Calculated properties

Calculations on gas-phase dissociative attachment (e + Pt(CO)3(PH3) → PH3 + Pt(CO)3⁻) with CCSD(T)//ωB97X-D3(BJ) (remark: not checked against measurements) yield a reaction threshold energy from thermochemistry at 0 K of -0.57 eV.

With PBE0-D3(BJ)//ωB97X-D3(BJ), we obtain for the gas-phase ion-pair formation e⁻ + Ti(OMe)4(AsH3) → Ti(OMe)4⁻ + AsH3⁺ + e⁻ (remark: not checked against measurements) a reaction threshold energy from thermochemistry at 0 K of 9.49 eV.

Calculations on the gas-phase dissociative electron attachment e⁻ + LaCl3(OMe2) → LaCl2(OMe2) + Cl⁻ with CCSD(T)//ωB97X-D3(BJ) (remark: not checked against measurements) yield a reaction threshold energy from thermochemistry at 0 K of 2.00 eV.

Calculations on the gas-phase ion-pair formation e⁻ + WCl5(OtBu) → WCl5⁻ + OtBu⁺ (rearranged) + e⁻ with ωB97M-V//ωB97X-D3(BJ) (remark: not checked against measurements; far from the other functionals) yield a reaction threshold energy from thermochemistry at 0 K of 5.06 eV.

With ωB97M-V//ωB97X-D3(BJ), we obtain for the gas-phase ion-pair formation e⁻ + La(NMe2)2(OH) → La(NMe2)(OH)⁺ + NMe2⁻ + e⁻ (remark: not checked against measurements) a reaction threshold energy from thermochemistry at 0 K of 7.57 eV.

With B2GP-PLYP-D3(BJ)//ωB97X-D3(BJ), we obtain for the gas-phase dissociative ionization e⁻ + La(NMe2)3 → La(NMe2)2 + NMe2⁺ (rearranged) + 2 e⁻ (remark: not checked against measurements) a reaction threshold energy from thermochemistry at 0 K of 9.15 eV.

With r²SCAN-D4//ωB97X-D3(BJ), we obtain for the gas-phase dissociative electron attachment e⁻ + W(O)Et4 → W(O)Et3 + C2H5⁻ (remark: not checked against measurements) a reaction threshold energy from thermochemistry at 0 K of 2.15 eV.

Calculations on the gas-phase dissociative electron attachment e⁻ + Hf(OMe)4(OMe2) → Hf(OMe)3(OMe2)⁻ (as loosely held pieces) + OCH3 with r²SCAN-D4//ωB97X-D3(BJ) (remark: not checked against measurements) yield a reaction threshold energy from thermochemistry at 0 K of 4.87 eV.

With CCSD(T)//ωB97X-D3(BJ), we obtain for the gas-phase dissociative ionization e⁻ + Sc(NMe2)2(OH) → Sc(NMe2)2⁺ + OH + 2 e⁻ (remark: not checked against measurements) a reaction threshold energy from thermochemistry at 0 K of 11.03 eV.

With CCSD(T)//ωB97X-D3(BJ), we obtain for the gas-phase dissociative ionization e⁻ + SiPhF2 → SiPhF + F⁺ + 2 e⁻ (remark: not checked against measurements) a reaction threshold energy from thermochemistry at 0 K of 22.34 eV.

Calculations on the gas-phase ion-pair formation e⁻ + Ni(OH)(hfac) → Ni(OH)⁺ + hfac⁻ + e⁻ (hfac: hexafluoroacetylacetonato) with r²SCAN-D4//ωB97X-D3(BJ) (remark: not checked against measurements) yield a reaction threshold energy from thermochemistry at 0 K of 8.90 eV.

Calculations on gas-phase e⁻ + SiCl2(C5H5N) → SiCl(C5H5N) + Cl⁺ + 2 e⁻ (py: pyridine) with CCSD(T)//ωB97X-D3(BJ) (remark: not checked against measurements) yield a reaction threshold energy from thermochemistry at 0 K of 17.02 eV.

Calculations on the gas-phase ion-pair formation e⁻ + WO2(OtBu)2 → WO(OtBu)2⁺ + O⁻ + e⁻ with PBE0-D3(BJ)//ωB97X-D3(BJ) (remark: not checked against measurements) yield a reaction threshold energy from thermochemistry at 0 K of 12.26 eV.

With PBE0-D3(BJ)//ωB97X-D3(BJ), we obtain for the gas-phase dissociative electron attachment e⁻ + ScCp2(SH) → ScCp(SH)⁻ + Cp (remark: not checked against measurements; a ground state's spin is unsure) a reaction threshold energy from thermochemistry at 0 K of 3.69 eV.

Calculations on the gas-phase ion-pair formation e⁻ + SiPhCl3 → SiPhCl2⁺ + Cl⁻ + e⁻ with CCSD(T)//ωB97X-D3(BJ) (remark: not checked against measurements) yield a reaction threshold energy from thermochemistry at 0 K of 8.03 eV.

With r²SCAN-D4//ωB97X-D3(BJ), we obtain for the gas-phase ion-pair formation e⁻ + Ge(OH)(iPr-amd) → Ge(iPr-amd)⁺ + OH⁻ + e⁻ (iPr-amd: N,N'-diisopropylacetamidinato) (remark: not checked against measurements) a reaction threshold energy from thermochemistry at 0 K of 8.09 eV.

With PBE0-D3(BJ)//ωB97X-D3(BJ), we obtain for the gas-phase dissociative ionization e⁻ + CoCp(C2Me2)(CO) → CoCp(CO)⁺ + MeC≡CMe + 2 e⁻ (C2Me2: 2-butyne) (remark: not checked against measurements; the double hybrid and the other functionals disagree; a ground state's spin is unsure) a reaction threshold energy from thermochemistry at 0 K of 8.07 eV.

With r²SCAN-D4//ωB97X-D3(BJ), we obtain for the gas-phase dissociative electron attachment e⁻ + S(OH)(OtBu) → S(OH) + OtBu⁻ (remark: not checked against measurements) a reaction threshold energy from thermochemistry at 0 K of 0.93 eV.

With ωB97M-V//ωB97X-D3(BJ), we obtain for the gas-phase ion-pair formation e⁻ + InMe2(iPr-amd) → InMe(iPr-amd)⁺ + CH3⁻ + e⁻ (iPr-amd: N,N'-diisopropylacetamidinato) (remark: not checked against measurements) a reaction threshold energy from thermochemistry at 0 K of 8.04 eV.

Calculations on the gas-phase ion-pair formation e⁻ + Si(NMe2)2 → Si(NMe2)⁻ + NMe2⁺ (rearranged) + e⁻ with ωB97M-V//ωB97X-D3(BJ) (remark: not checked against measurements; a ground state's spin is unsure) yield a reaction threshold energy from thermochemistry at 0 K of 9.30 eV.

With ωB97M-V//ωB97X-D3(BJ), we obtain for the gas-phase dissociative electron attachment e⁻ + Pt(MeCp)Me2(NH2) → Pt(MeCp)Me(NH2)⁻ + CH3 (remark: not checked against measurements) a reaction threshold energy from thermochemistry at 0 K of 0.46 eV.

With CCSD(T)//ωB97X-D3(BJ), we obtain for the gas-phase dissociative electron attachment e⁻ + BCl2(dmae) → BCl2 + dmae⁻ (dmae: 2-dimethylaminoethoxo) (remark: not checked against measurements) a reaction threshold energy from thermochemistry at 0 K of 4.67 eV.

With r²SCAN-D4//ωB97X-D3(BJ), we obtain for the gas-phase dissociative electron attachment e⁻ + MgCp(NHtBu) → Mg(NHtBu)⁻ + Cp (remark: not checked against measurements) a reaction threshold energy from thermochemistry at 0 K of 2.46 eV.

With PBE0-D3(BJ)//ωB97X-D3(BJ), we obtain for the gas-phase dissociative ionization e⁻ + CrO2(OH)(OtBu) → CrO(OH)(OtBu)⁺ + O + 2 e⁻ (remark: not checked against measurements; the double hybrid and the other functionals disagree) a reaction threshold energy from thermochemistry at 0 K of 12.60 eV.